Simulation summary

| Compound | Space group | Theory | CB to CB+1 separation ΔE at the CBM k-point [eV] | Closest approach in energy of the top valence band to the next lower band around the VBM [eV] | Hole effective mass in the lightest direction [m_e] | Largest principal effective mass of holes [m_e] | abs(E_v↑ − E_v↓) [eV] | Separation ΔE between the top valence band and the next lower band at the hole band edge [eV] |
|---|---|---|---|---|---|---|---|---|
| Be₃SrO₄ | P6̄2c, hexagonal | r2SCAN+rVV10 | 0.68 | 0.00 | 1.14 | 3.10 | 0.00 | 0.00 |
| P2-CoNaO₂ | - | r²SCAN | 0.37 | 0.00 | 3.39 | 5.36 | 0.00 | 0.25 |